Simulation summary

Formula & Symmetry & Case & Theory & Remark & Result \\
\hline
La2YO2 & I4/mmm & - & MS-PBEl & - & mean density of states in a window of roughly ±0.2 eV centred on EF 1.085 states/eV per atom \\
MgAu5 & P-62m & - & GGA-PBEsol & - & mean density of states in a window of roughly ±0.2 eV centred on EF 0.271 states/eV per atom \\
yttrium hypocarbide electride & R-3m & +1.5% biaxial strain in (10-10), no Poisson relaxation & SCAN & - & mean density of states in a window of roughly ±0.2 eV centred on EF 0.787 states/eV per atom; average vF 2.237 10⁵ m/s \\
SnTe2 (tin ditelluride) & P6_3mc & - & vdW-DF3-opt2 & doubtful & mean density of states in a window of roughly ±0.2 eV centred on EF 0.589 states/eV per atom \\
YCu2As2 & P-3m1 & - & r²SCAN & - & mean density of states in a window of roughly ±0.2 eV centred on EF 0.448 states/eV per atom \\
In2AlAsSb2 & F222 & - & HSE & - & mean density of states in a window of roughly ±0.2 eV centred on EF 0.339 states/eV per atom \\
Ni3Au3Sn2 & Pm & +1.6% (001) biaxial strain & vdW-DF-cx & doubtful: the cells may differ in a second way, such as a distortion that only some of them made, so their differences needn't come from the stated change & mean density of states in a window of roughly ±0.2 eV centred on EF 0.540 states/eV per atom \\
Ta2Nb3Ti2 & R-3m & - & r²SCAN & - & mean density of states in a window of roughly ±0.2 eV centred on EF 1.634 states/eV per atom \\
SrIr2Si2 & I4/mmm & ε_[100] = -1.5%, uniaxial & GGA-PBEsol & - & mean density of states in a window of roughly ±0.2 eV centred on EF 0.283 states/eV per atom; E_strain 2.938 meV atom⁻¹; axial stress under uniaxial loading (tensile positive) -3.502 GPa \\
Ca2HfTi3Ir4 & C222 & - & OFR2 & - & mean density of states in a window of roughly ±0.2 eV centred on EF 0.778 states/eV per atom \\
TiAg2Al & Fm-3m & using the TiCu2Al cell parameters & HISS & - & mean density of states in a window of roughly ±0.2 eV centred on EF 0.333 states/eV per atom; average vF 6.212 10⁵ m/s; G_VRH 67.78 GPa; E_Hill 189.2 GPa; elastic stiffness coefficient c11 324.6 GPa; elastic stiffness coefficient c12 290.8 GPa \\
Ir4NiCu & P3m1 & on the lattice of Co4NiCu & SCAN & - & mean density of states in a window of roughly ±0.2 eV centred on EF 0.854 states/eV per atom \\
Cu4Si & I4/m & [110] axis strained by +1%, remaining dimensions unchanged & rVV10 & - & mean density of states in a window of roughly ±0.2 eV centred on EF 0.257 states/eV per atom \\
Au2InGaTe4 & I-42m & - & TM & - & mean density of states in a window of roughly ±0.2 eV centred on EF 0.057 states/eV per atom \\
Ru6PtPd & Fm-3m & - & HSE & - & mean density of states in a window of roughly ±0.2 eV centred on EF 0.772 states/eV per atom \\
CaPt2AlSn & P4/nmm & - & GGA-PBEsol & - & mean density of states in a window of roughly ±0.2 eV centred on EF 0.554 states/eV per atom \\